Calculated properties

amorphous InGaZnO4 quenched at 270 K/ps, Ga atom (bonded to 5 O; 3.59 Å from the defect) at interstitial H (charge -1; as H on metal; nearest metals Ga at 1.7 Å, In at 2.3 Å, Ga at 2.5 Å, Ga at 2.6 Å and Zn at 3.1 Å) by DFT-r2SCAN (remark: not checked against measurements; a learned potential made the glass; usually not the lowest form at this charge; without the cell's charged background, about 0.2 eV higher per unit of positive charge; with the core hole its sign may differ) => initial-state Ga 1s binding-energy shift (relative to its element's mean in the defect-free film) 0.16 eV, initial-state Ga 1s binding-energy shift (relative to the same atom without the defect) -0.10 eV